{"formula": "HfO2", "case": "recoiling O atom, monoclinic baddeleyite structure, axes a < b < c, β = 99°, bonded to 4 Hf, 192-atom cell at 0 K, kicked about 3° off the line of one of its bonds, towards that neighbour, 3° from pointing at a bonded neighbour, 53° from the c axis, on a line that passes 0.1 Å from the Hf atom 2.1 Å ahead, one trajectory after a recoil of 35.7 eV", "xc": "PBEsol on r²SCAN geometries", "remark": "not checked against measurements", "excess energy of the relaxed damaged cell over the undamaged cell [eV]": 4.74}
{"formula": "α-cristobalite SiO₂(101) surface with 2.4 OSi(CH3)3 and 2.4 OH groups per nm²", "case": "C atom (in C3H6O; bonded to O and 2 C, and to C of the surface) of reacted acetone (turned into C4H9O (with CH3 from the slab, on Si)), coverage 0.61 per nm²", "xc": "PBEsol ΔSCF on r²SCAN+rVV10 geometries", "remark": "its lab check passed, but had no case like this; one of several forms of this termination; other products may be lower", "C 1s BE (vs. E_vac of the adsorbate-free surface, one-point calibration to experiment) [eV]": 291.23}
{"formula": "melt-quenched amorphous InGaZnO₄ (quench rate 3 K/ps)", "case": "nearest metal to an H on metal at an O vacancy holding one H (charge -1; with two electrons trapped on metals)", "xc": "LAK on r²SCAN geometries", "remark": "such values missed their lab check; a learned potential made the glass; most sites may ionize in a larger cell; some sites include a lasting rearrangement of the glass; most sites are probably less stable than at charge +1", "absolute ⁷¹Ga C_Q (mean of 6 sites where that metal is Ga) [MHz]": 22.1, "lower end of the range of unsigned ⁷¹Ga quadrupole couplings C_Q at 6 such gallium sites [MHz]": 12.2, "⁷¹Ga QCC magnitude (C_Q), max. of 6 sites where the metal is Ga [MHz]": 31.1, "1σ scatter in the magnitude of C_Q(⁷¹Ga) over 6 sites occupied by Ga [MHz]": 6.8}
{"formula": "Al₃Sc", "sg": "Pm3̄m", "case": "Mo substituting for Al at the (111) antiphase boundary, with a shift of 1/2[1-10], relative to its site in the bulk", "xc": "r²SCAN (VASP)", "remark": "not checked against measurements", "segregation energy at a site with 8 aluminum and 4 scandium neighbours, 1.1 Å from the fault centre [eV]": -0.038, "segregation energy at a site with 9 aluminum and 3 scandium neighbours, 1.1 Å from the fault centre [eV]": -1.047, "segregation energy at a site with 4 scandium and 8 aluminum neighbours, 3.5 Å from the fault centre [eV]": 0.130, "segregation energy at a site with 4 scandium and 8 aluminum neighbours, 10.6 Å from the fault centre [eV]": 0.010}